Simulation summary

| compound | symmetry | functional | result |
|---|---|---|---|
| Y3CAs | Cmcm | r²SCAN | magnetization M 0.00 μ_B/atom |
| C2H5N2Cl | Cmc21 | r2SCAN+rVV10 | Cl 3p orbital occupancy per atom 5.7; centre of gravity of the occupied Cl 3p states with respect to the top of the valence band -0.32 eV |